HSE03+SOC run on RuW₂N₃ (No. 155) finished: DOS within ~0.4 eV of E_F = 0.433 states/eV per atom